First-principles data

r2SCAN predicts that LiEuO<sub>2</sub> (Pnma) (T = 300 K) has a lattice thermal conductivity (a) of 3.3 W/(m K), a lattice thermal conductivity (b) of 3.6 W/(m K) and a lattice thermal conductivity (c) of 2.9 W/(m K).
r2SCAN predicts that La<sub>2</sub>Pd<sub>2</sub>AsPO<sub>2</sub> (P4mm) (T = 600 K) (remark: metallic, and in good metals electrons carry most of the heat; the lattice part leaves out scattering by electrons, so may be too high) has a lattice thermal conductivity (a) of 2.0 W/(m K), a lattice thermal conductivity (b) of 2.0 W/(m K) and a lattice thermal conductivity (c) of 0.72 W/(m K).